Simulation summary

When the O_i-Mg_Zn complex in IGZO (P2/m) (Ga and Zn ordered in rows, charge +1, spin 1/2, about Cs symmetry, nucleus: O with 1 O at 1.33 Å, 1 Mg at 2.12 Å and 1 In at 2.23 Å, part of the defect and with the most spin, mean of 2 alike) is calculated with r2SCAN on HSE06 geometries (remark: the sign means little, as η is near 1), the quadrupole coupling eQVzz/h of ¹⁷O is 13.6 MHz.